* RbNaHfTe3 (C2/c): r²SCAN+rVV10 Hf–Te nearest-neighbor distance 2.69 angstrom, Na–Te nearest-neighbor distance 3.00 angstrom, Rb–Te nearest-neighbor distance 3.78 angstrom
* monoclinic lithium lead iodide Li2PbI4 (C2/m): r²SCAN+rVV10 Li–I nearest-neighbor distance 2.81 angstrom, Pb–I nearest-neighbor distance 3.21 angstrom
* cubic ScRuCuGa intermetallic (F-43m): DFT-r2SCAN Ru–Ga nearest-neighbor distance 2.67 angstrom, Sc–Cu nearest-neighbor distance 2.67 angstrom, Sc–Ru nearest-neighbor distance 2.67 angstrom
* monoclinic LiEuBO3 (C2/m): DFT-r2SCAN B–O nearest-neighbor distance 1.38 angstrom, Li–O nearest-neighbor distance 2.11 angstrom, Eu–O nearest-neighbor distance 2.54 angstrom
* tetragonal IrAuZn intermetallic (P4/nmm): DFT-r2SCAN shortest Ir–Ir distance 2.67 angstrom, Ir–Zn nearest-neighbor distance 2.68 angstrom, shortest Au–Au distance 2.77 angstrom
* Y12Ni6Sb (Im-3): DFT-r2SCAN shortest Ni–Ni distance 2.37 angstrom, Y–Ni nearest-neighbor distance 2.64 angstrom, Y–Sb nearest-neighbor distance 3.51 angstrom
* monoclinic Sn4SbSeS2 (P2/m): r²SCAN+rVV10 Sn–S nearest-neighbor distance 2.89 angstrom, Sn–Se nearest-neighbor distance 2.98 angstrom, Sn–Sb nearest-neighbor distance 3.00 angstrom
* triclinic Sr(OH)Cl·4H2O (P-1): r²SCAN+rVV10 O–H nearest-neighbor distance 0.97 angstrom, H–Cl nearest-neighbor distance 2.17 angstrom, Sr–O nearest-neighbor distance 2.56 angstrom
* monoclinic potassium cadmium uranium selenide K2CdU2Se6 (C2/m): r²SCAN+rVV10 U–Se nearest-neighbor distance 2.83 angstrom, Cd–Se nearest-neighbor distance 2.86 angstrom, K–Se nearest-neighbor distance 3.27 angstrom
* tetragonal Ba2CrO3Cl (P4/nmm): r²SCAN+U Cr–O nearest-neighbor distance 1.87 angstrom, Ba–O nearest-neighbor distance 2.69 angstrom, Ba–Cl nearest-neighbor distance 3.11 angstrom
* langbeinite-type K2Zn2(SO4)3: DFT-r2SCAN S–O nearest-neighbor distance 1.47 angstrom, Zn–O nearest-neighbor distance 2.05 angstrom, K–O nearest-neighbor distance 2.83 angstrom
* triclinic C15H11Cl2N3O2S (P-1): r²SCAN+rVV10 H–N nearest-neighbor distance 1.02 angstrom, C–H nearest-neighbor distance 1.08 angstrom, C–O nearest-neighbor distance 1.22 angstrom, C–N nearest-neighbor distance 1.33 angstrom, shortest C–C distance 1.39 angstrom, C–S nearest-neighbor distance 1.68 angstrom
* rhombohedral barium palladium plutonium oxide Ba2PdPuO6 (R-3): r²SCAN+U Pd–O nearest-neighbor distance 2.02 angstrom, Pu–O nearest-neighbor distance 2.18 angstrom, Ba–O nearest-neighbor distance 2.82 angstrom
* tetragonal Ca2LaMg3 intermetallic (P4/mmm): DFT-r2SCAN Ca–Mg nearest-neighbor distance 3.43 angstrom, La–Mg nearest-neighbor distance 3.48 angstrom
* C11H14N4O7 (P-1): r²SCAN+rVV10 H–N nearest-neighbor distance 1.02 angstrom, C–H nearest-neighbor distance 1.08 angstrom, O–N nearest-neighbor distance 1.22 angstrom, C–O nearest-neighbor distance 1.24 angstrom, shortest C–C distance 1.37 angstrom
* tetragonal V7Pt intermetallic (I4/mmm): DFT-r2SCAN shortest V–V distance 2.53 angstrom, V–Pt nearest-neighbor distance 2.62 angstrom
* hexagonal Y3Mg3Ir2Ga intermetallic (P-62m): DFT-r2SCAN Mg–Ga nearest-neighbor distance 2.75 angstrom, Mg–Ir nearest-neighbor distance 2.78 angstrom, Y–Ir nearest-neighbor distance 3.00 angstrom
* rhombohedral Mg3AsN (R-3c): DFT-r2SCAN Mg–N nearest-neighbor distance 2.11 angstrom, Mg–As nearest-neighbor distance 2.82 angstrom
* orthorhombic cesium silver barium chloride Cs2AgBaCl5 (Cmc2_1): r²SCAN+rVV10 Ag–Cl nearest-neighbor distance 2.51 angstrom, Ba–Cl nearest-neighbor distance 2.99 angstrom, Cs–Cl nearest-neighbor distance 3.39 angstrom
* monoclinic cesium zinc sulfide Cs4ZnS3 (P2_1/c): r²SCAN+rVV10 Zn–S nearest-neighbor distance 2.25 angstrom, Cs–S nearest-neighbor distance 3.37 angstrom
* tetragonal sodium lithium copper hydride NaLi2CuH4 (I-42m): DFT-r2SCAN Cu–H nearest-neighbor distance 1.62 angstrom, Li–H nearest-neighbor distance 1.91 angstrom, Na–H nearest-neighbor distance 2.26 angstrom
* monoclinic Sr2Cr(CO3)F5 (P2_1/c): r²SCAN+U C–O nearest-neighbor distance 1.28 angstrom, Cr–F nearest-neighbor distance 1.89 angstrom, Sr–F nearest-neighbor distance 2.43 angstrom
* C7H5N5O3 (Pnma): r²SCAN+rVV10 C–H nearest-neighbor distance 1.08 angstrom, O–N nearest-neighbor distance 1.23 angstrom, C–N nearest-neighbor distance 1.29 angstrom, C–O nearest-neighbor distance 1.35 angstrom
* monoclinic Ag2AuSbTe4 (P2/m): r²SCAN+rVV10 Au–Te nearest-neighbor distance 2.66 angstrom, Ag–Te nearest-neighbor distance 2.81 angstrom, Sb–Te nearest-neighbor distance 3.04 angstrom
* monoclinic Sr2PtZn2 intermetallic (C2/m): DFT-r2SCAN Pt–Zn nearest-neighbor distance 2.58 angstrom, Sr–Zn nearest-neighbor distance 3.15 angstrom
* monoclinic rubidium silver strontium iodide RbAgSrI4 (P2_1/m): r²SCAN+rVV10 Ag–I nearest-neighbor distance 2.77 angstrom, Sr–I nearest-neighbor distance 3.25 angstrom, Rb–I nearest-neighbor distance 3.51 angstrom
* monoclinic sodium strontium zirconium chloride Na2SrZrCl8 (P2/m): r²SCAN+rVV10 Zr–Cl nearest-neighbor distance 2.47 angstrom, Na–Cl nearest-neighbor distance 2.67 angstrom, Sr–Cl nearest-neighbor distance 2.75 angstrom
* monoclinic niobium molybdenum telluride Nb2MoTe6 (C2/m): r²SCAN+rVV10 Nb–Te nearest-neighbor distance 2.65 angstrom, Mo–Te nearest-neighbor distance 2.80 angstrom
* hexagonal La2Ru3Al intermetallic (P6_3/mmc): DFT-r2SCAN Ru–Al nearest-neighbor distance 2.70 angstrom, shortest La–La distance 3.11 angstrom
* tetragonal rubidium barium tin selenide Rb2BaSnSe4 (I-42m): r²SCAN+rVV10 Sn–Se nearest-neighbor distance 2.57 angstrom, Ba–Se nearest-neighbor distance 3.20 angstrom, Rb–Se nearest-neighbor distance 3.35 angstrom
* LiBr3 (R-3m): r²SCAN+rVV10 shortest Br–Br distance 2.55 angstrom, Li–Br nearest-neighbor distance 2.70 angstrom
* tetragonal cesium thallium manganese bromide CsTl2MnBr5 (I4/mcm): r²SCAN+U+rVV10 Mn–Br nearest-neighbor distance 2.50 angstrom, Tl–Br nearest-neighbor distance 3.28 angstrom, Cs–Br nearest-neighbor distance 3.70 angstrom